First-principles data

DD-r²SCAN run on diamond-cubic germanium, Fe_{Ge} defect, total magnetization (μB): 5 for q = -1, 4 for q = -2 (remark: such values missed their lab check) finished: emission width at 0 K (hole capture at charge -2) = 0.07 eV